DFT results

Within RPBE//rev-vdW-DF2, B–O bond scission of BO* to B* + O* over Mo(321) (remark: not checked against measurements) is found to have a reaction energy relative to isolated adsorbed species, without coadsorbate interactions of 0.09 eV.